Computed values

compound, symmetry, case, method, theoretical bandgap [eV]
orthorhombic NbWO₄, "Cmmm, no. 65", "[001], [100] shear strain component = +2.25%", GGA-PBE, 0.00
tetragonal BaMnGe, "P4/nmm, no. 129", -0.8% isotropic strain within the (001) plane, vdW-DF-cx, 0.00